Computed values

According to r2SCAN meta-GGA, Ru at the fcc Cu Σ13(510)[001] STGB (sitting substitutionally on Cu positions, solute excess counted as 1.02 solute atoms per nm²) (remark: the functionals differ on the solute's moment) has a ruthenium solute magnetic moment of 1.37 μ_B.